Simulation summary

r2SCAN+U predicts that V2F5 (space group #14) has a ΔHf of -3.09 eV atom⁻¹.
HSE06 gives Cs2Te2 (space group #55) a calculated Eg^dir of 1.92 eV.
r2SCAN gives Li4V2O7 (space group #12) a volume per atom of 13.4 Å^3/atom.
r2SCAN predicts that ThCo2Ni3 (space group Cmmm) has a mass density of 10.45 g/cm³, an atomization energy per atom of 5.13 eV atom⁻¹ and a density of states at the Fermi level of 0.809 per eV per atom.